[HSE06 on r2SCAN geometries] low-density a-InGaZnO4 model with ρ = 5.53 g·cm⁻³, O atom (bonded to 1 Ga and 2 Zn; 1.55 Å from the defect) at interstitial H (charge +1; as a hydroxyl; nearest metals Zn at 2.3 Å, Ga at 2.5 Å, In at 2.6 Å, Zn at 2.8 Å and In at 2.9 Å) (remark: such values missed their lab check; a learned potential made the glass): quadrupole coupling C_Q of ¹⁷O = 3.19 MHz